First-principles data

We ran DFT-HSE06 on HfPtS4 in P2/m (+2% biaxial strain in the (100) plane) and found that its computed bandgap is 1.19 eV.
When MgLiSn in F-43m (+3% uniaxial strain along [111], other dimensions held) is calculated with DFT (LDA), the computed bandgap is 0.00 eV.
When lutetium phosphate in P6₂22 is calculated with HSE06@PBE, the computed bandgap is 7.19 eV. Experimentally, LuPO4 (I41/amd) has a band gap of 8.27 eV (approximate value).
We ran GW (G₀W₀@PBE) on AlLa₃O₆ in Amm2 and found that its computed bandgap is 4.54 eV.